Calculated properties

| formula | symmetry | method | net moment [μB per atom] |
|---|---|---|---|
| V5Fe10Ga4Si | I4/m | r2SCAN | 0.0 |
| In2N4Zn3 | R-3m | r2SCAN | 0.0 |
| Au2BaCu2Ni2Sn2Zn | Immm | r2SCAN | 0.0 |
| Co3O4Zn | I-42m | r2SCAN+U | 0.0 |
| InN4Y3 | P6_3/mmc | r2SCAN | 0.0 |
| V2MoO8 | C2/m | r2SCAN | 0.0 |
| AuScTe3 | R-3m | r2SCAN+rVV10 | 0.0 |
| InO4RbSi | R-3 | r2SCANh | 0.0 |
| Ag2HfO5Rh | P2_1 | r2SCAN | 0.0 |
| Fe3TiO6 | Pna21 | r2SCAN+U | 0.0 |
| Na2SnZn | P6_3/mmc | r2SCAN+rVV10 | 0.0 |
| AgS2Y | R-3m | r2SCAN | 0.0 |